DFT results

MnNiTe2 (R-3m)
functional: SevenNet-l3i5 (machine-learned potential)
lowest zone-center optical phonon frequency (negative if imaginary): 86.24 1/cm

Be2Mg2ZnO5 (Imm2)
functional: DFT (PBEsol)
remark: doubtful
harmonic mean of the directional hole effective masses: 2.117 m₀